Simulation summary

Fe$_{2}$Ni (space group Pnma) / r²SCAN / nearest-neighbour bond length d(Fe–Ni) 2.45 Å / first-neighbor distance r(Fe–Fe) 2.47 Å
Ba$_{3}$Al$_{2}$Te$_{6}$ (space group C2/c) / r2SCAN + SOC / band gap E$_{g}$ including spin-orbit coupling (r2SCAN) 2.00 eV
YGa$_{2}$ (space group I4$_{1}$/amd) / r²SCAN / unscreened free-carrier plasma energy ħω_p 4.72 eV / smallest eigenvalue of the unscreened plasma frequency tensor 4.60 eV / lowest plasmon frequency 14.11 eV / solar absorptivity of the opaque material 50 % / visible transmittance T$_{vis}$ at a film thickness of 10 nm 32 % / bandwidth of hyperbolic dispersion 0.00 eV
ScMg$_{2}$Au$_{4}$Al (space group R$\bar{3}$m) / r²SCAN / unscreened free-carrier plasma energy ħω_p 5.87 eV / smallest eigenvalue of the unscreened plasma frequency tensor 5.63 eV / lowest plasmon frequency 11.95 eV / quasi-static Q$_{LSPR}$ (−ε$_{1}$/ε$_{2}$) at 633 nm 0.72 / solar absorptivity of the opaque material 27 % / visible transmittance T$_{vis}$ at a film thickness of 10 nm 23 %
ScNi2Sb (space group P63/mmc) / r²SCAN / Sc 3d projected DOS at the Fermi level (states/eV per Sc atom) 0.67 / Ni 3d projected DOS at the Fermi level (states/eV per Ni atom) 0.77 / Sb 5s projected DOS at the Fermi level (states/eV per Sb atom) 0.013 / Sb 5p projected DOS at the Fermi level (states/eV per Sb atom) 0.51
Bi$_{2}$PdO$_{5}$ (space group Pnma) / r2SCAN + SOC / valence-band spin-splitting energy 0.00 meV / valence-band linear Rashba/Dresselhaus spin-splitting coefficient 0.00 eV Å / conduction-electron spin splitting 0.00 meV / spin-splitting coefficient α$_{CB}$ 0.00 eV Å
Cu$_{2}$PS$_{5}$ (space group P1) / r2SCAN+rVV10 shifted to the HSE06 gap / n(0) 3.37 / optical dielectric constant 11.3 / n at 589 nm 1.62 / long-wavelength birefringence 1.316 / 589 nm birefringence 1.005 / direct-transition absorption onset at α = 1 × 10⁴ cm⁻¹ 1.14 eV
Y$_{8}$Sb$_{3}$PTe$_{4}$ (space group R$\bar{3}$m) / r2SCAN+rVV10 / unscreened free-carrier plasma energy ħω_p 3.62 eV / smallest eigenvalue of the unscreened plasma frequency tensor 3.30 eV / lowest plasmon frequency 15.68 eV / solar absorptivity of the opaque material 62 % / visible transmittance T$_{vis}$ at a film thickness of 10 nm 53 % / bandwidth of hyperbolic dispersion 0.00 eV
LaCrZr2N4 (space group Cmcm) / r²SCAN / electronic DOS at the Fermi energy 0.25 per eV per atom
Tm2Au (space group Pnma) / r²SCAN / bandwidth of hyperbolic dispersion 0.00 eV / mean ε2 over 800–2500 nm (interband only, no Drude term) 27
CaAgP (space group Pnma) / r²SCAN / m$_{h}$* along b 0.11 m0 / hole effective mass along c 0.33 m0 / m*$_{h}$,a 0.98 m0
CoInCl6 (space group C2) / r2SCAN+U+rVV10 shifted to the HSE06 gap / principal refractive index at 589 nm (axis nearly normal to the ab plane) 2.02 / RI at 589 nm (vibration direction 6° from a) 2.08 / index of refraction along b at a wavelength of 589 nm 2.08
NaTlSiF$_{6}$ (space group P312) / r²SCAN / ΔH$_{f}$ -3.08 eV atom⁻¹
PbUO$_{4}$ (space group C2/c) / r²SCAN / mean atomic volume 16.2 Å3/atom
CaNbSi$_{2}$O$_{7}$ (space group C2) / r²SCAN / nearest-neighbour bond length d(Si–O) 1.61 Å / nearest-neighbour bond length d(Nb–O) 1.99 Å / nearest-neighbour bond length d(Ca–O) 2.26 Å
CsBiSnBr6 (space group P312) / r2SCAN+rVV10 / number of 5p electrons per cesium atom in filled states 6.0 / occupied Cs 5p band center relative to the valence band maximum -7.35 eV / number of 6s electrons per bismuth atom in filled states 2.0 / occupied Bi 6s band center relative to the valence band maximum -9.95 eV / number of 6p electrons per bismuth atom in filled states 2.0 / number of 5s electrons per tin atom in filled states 2.0
YAsTe (space group P4/nmm) / HSE06 / calculated band gap including spin-orbit coupling 0.00 eV
Sc3TiCu4 (space group P4/mmm) / r²SCAN / average titanium spin moment with its induced spin polarisation included 1.06 μ_B
AuIrI$_{4}$ (space group C2/c) / r2SCAN+rVV10 / ΔH$_{f}$ -0.06 eV atom⁻¹
ScCu$_{5}$Sn$_{2}$ (space group P4/mmm) / r²SCAN / first-neighbor distance r(Cu–Cu) 2.62 Å / nearest-neighbour bond length d(Cu–Sn) 2.62 Å / nearest-neighbour bond length d(Sc–Cu) 2.81 Å
ZnTa$_{2}$O$_{6}$ (space group Pbcn) / r²SCAN / VB1–VB2 splitting 0.00 eV
Sr$_{7}$Pd$_{4}$O$_{15}$ (space group Pc) / r²SCAN / G-modulus 48.9 GPa / elastic modulus 127 GPa / Poisson's coefficient ν 0.30 / ρ 5.80 g/cc / K 106 GPa / universal anisotropy factor A$_{U}$ 0.39
Ba3In2O5Te (space group P4/mmm) / r²SCAN / conduction-band effective mass 0.22 m0
MoFeP$_{2}$ (space group P6$_{3}$/mmc) / r²SCAN / average QTAIM atomic volume of Mo 13.4 Å³ / average QTAIM atomic volume of Fe 9.7 Å³ / average QTAIM atomic volume of P 15.3 Å³